Fe-Co-Pd compound FeCo3Pd2 (P-3m1), (10-10)-oriented surface, 9.1 Å slab
functional: MACE-MPA-0 (machine-learned potential)
surface formation energy: 1.76 J m⁻²

Ba-Cu-Zn compound Ba4CuZn (P4/mmm), (101)-oriented surface, 11.5 Å slab
functional: optB86b-vdW
remark: doubtful: it includes the strain energy of another functional's geometry
surface formation energy: 0.50 J m⁻²

C40 TiSi2 (P6222), (11-20) surface, 3.9 Å film
functional: PET-OMat-S (machine-learned potential)
surface formation energy: 1.67 J m⁻²

BaCaZnAs2 (barium calcium zinc arsenide) (Cmc2_1), (110)-oriented surface, 12.5 Å slab
functional: HSE06
remark: doubtful: it includes the strain energy of another functional's geometry
surface formation energy: 0.87 J m⁻²

Pt-Zn compound Pt3Zn2 (R-3m), (10-11)-oriented surface, 9.7 Å slab
functional: r²SCAN+SOC
remark: doubtful: it includes the strain energy of another functional's geometry
surface formation energy: 1.73 J m⁻²

Cd3O2Cl2 (P2_1/c), (001)-oriented surface, 8.9 Å slab
functional: r²SCAN+D4
remark: doubtful: it includes the strain energy of another functional's geometry
surface formation energy: 0.75 J m⁻²

NbRuP (niobium ruthenium phosphide) (Pnma), (001)-oriented surface, 7.1 Å slab
functional: HSEsol
remark: doubtful: it includes the strain energy of another functional's geometry
surface formation energy: 3.20 J m⁻²

Cu2Sb3 (copper antimonide) (R-3c), (10-11)-oriented surface, 14.0 Å slab
functional: SG4
remark: doubtful: it includes the strain energy of another functional's geometry
surface formation energy: 0.70 J m⁻²

Ag (Fm-3m), (311) surface, 15.9 Å film
functional: WC
remark: doubtful: it includes the strain energy of another functional's geometry
surface formation energy: 1.18 J m⁻²
measured: Ag (Fm-3m): mean surface energy 1.14 J/m² (crystal-vapour)

Fe2Sb3 (iron antimonide) (R-3c), (10-11)-oriented surface, 5.2 Å slab
functional: AM05
remark: doubtful: it includes the strain energy of another functional's geometry
surface formation energy: 0.63 J m⁻²

HfV3In2C2 (hafnium vanadium indium carbide) (P3m1), (11-20)-oriented surface, 7.6 Å slab
functional: PBEsol
surface formation energy: 2.32 J m⁻²

Ra2SrPtO6 (radium strontium platinum oxide) (Fm-3m), (110)-oriented surface, 12.1 Å slab
functional: HSE03
remark: doubtful: it includes the strain energy of another functional's geometry
surface formation energy: 0.71 J m⁻²

Ag-Sn-Bi compound AgSnBi (I4mm), (110)-oriented surface, 11.9 Å slab
functional: OFR2
remark: doubtful: it includes the strain energy of another functional's geometry
surface formation energy: 0.35 J m⁻²

GdTlSe2 (gadolinium thallium selenide) (R-3m), (11-20)-oriented surface, 4.1 Å slab
functional: LDA+U+SOC
remark: doubtful: it includes the strain energy of another functional's geometry
surface formation energy: 0.57 J m⁻²

orthorhombic cesium permanganate, (001)-oriented surface, 11.9 Å slab
functional: SG4
remark: doubtful: it includes the strain energy of another functional's geometry
surface formation energy: 0.06 J m⁻²

AuGeP2 (I-42d), (110)-oriented surface, 3.9 Å slab
functional: PBEsol
surface formation energy: 0.67 J m⁻²